Calculated properties

* NH2 on a fluorinated bixbyite Y2O3(111) slab with 3.1 F in bridging sites per nm², undissociated, 0.52 molecules/nm²: r2SCAN+rVV10 shortest bond from adsorbate N to surface Y 2.43 Å, largest change in N-H bond length on adsorption -0.007 Å